First-principles data

With r2SCAN on r2SCAN+rVV10 geometries, we obtain for an F atom (in F3Si; bonded to Si; one of 3 alike) of reacted SiF4 (split into F3Si (on Si) and F (on Si)) on clean Si(100)-p(2×2) surface with asymmetric dimers (surface concentration Γ = 0.85 nm⁻²) (remark: other products may be lower) a Bader charge of F (ground state) of -0.83 e, a Bader charge of F (with the core hole, counting its charge) of -0.01 e, an adsorbate's gain of Bader electrons with the core hole (which overstates the charge transfer) of 0.38 and a range of the initial-state F 1s shifts over the like atoms (highest less lowest) of 0.12 eV. Calculations on an F atom (bonded to B; accepting 2 H bonds from O; one of 3 alike) of intact adsorbed BF3 on hydroxylated α-Al2O3(0001) surface with 15.3 bridging OH groups per nm² (surface concentration Γ = 0.73 nm⁻²) with r2SCAN on r2SCAN+rVV10 geometries yield a Bader charge of F (ground state) of -0.85 e, a Bader charge of F (with the core hole, counting its charge) of -0.02 e, an adsorbate's gain of Bader electrons with the core hole (which overstates the charge transfer) of 0.11 and a range of the initial-state F 1s shifts over the like atoms (highest less lowest) of 0.32 eV. With DFT (r2SCAN), we obtain for F at a vacancy trap on the Ru sublattice of cubic RuAl in No. 221 (fluorine with 2 Al and 2 Ru in its coordination shell) a Bader charge of F of -0.93 e and a Bader volume of F of 10.5 Å³. Calculations on an F atom (in F3Si; bonded to Si, and to W of the surface; one of 2 alike) of reacted SiF4 (split into F3Si (on W) and F (on W)) on adsorbate-free W (110) facet (surface concentration Γ = 0.88 nm⁻²) with r2SCAN on r2SCAN+rVV10 geometries (remark: other products may be lower) yield a Bader charge of F (ground state) of -0.86 e, a Bader charge of F (with the core hole, counting its charge) of -0.10 e and an adsorbate's gain of Bader electrons with the core hole (which overstates the charge transfer) of 0.53.